compound  symmetry  case  functional  remark  result
beta-sodium disulfide  -  under biaxial strain of +1% in the (0001) plane  DFT-PBEsol  -  energy relative to the unstrained cell 0.599 meV/atom; mean in-plane stress, positive in tension 0.727 GPa
ordered Mg₀.₄Cd₀.₆S  R3̄m  under biaxial strain of +2% in the (101̄0) plane  DFT-r2SCAN  -  energy relative to the unstrained cell 7.152 meV/atom; mean in-plane stress, positive in tension 2.881 GPa
trigonal Se  P3121  -1.5% biaxial strain in the (10-10) plane  vdW-DF2  -  energy relative to the unstrained cell 1.843 meV/atom; mean in-plane stress, positive in tension -0.615 GPa
LT-zirconium molybdate  -  +2% [010] uniaxial strain  DFT-PBEsol  -  energy relative to the unstrained cell 0.918 meV/atom; uniaxial stress, positive in tension 0.793 GPa
YSi₂ (yttrium disilicide)  P6/mmm  +1.2% [11̄00] uniaxial strain  DFT-PBEsol  doubtful  energy relative to the unstrained cell -1.577 meV/atom
Au (gold)  -  +3% [110] uniaxial strain  DFT-PBEsol  doubtful  energy relative to the unstrained cell 3.362 meV/atom
Ag₂HgSnS₄  I4̄2m  -0.5% [001] uniaxial strain  vdW-DF2  -  energy relative to the unstrained cell 0.053 meV/atom; uniaxial stress, positive in tension -0.104 GPa
ordered Ba₀.₅Ca₀.₅As  P6̄m2  +1% [11̄00] uniaxial strain  DFT-r2SCAN  -  energy relative to the unstrained cell 0.594 meV/atom; uniaxial stress, positive in tension 0.607 GPa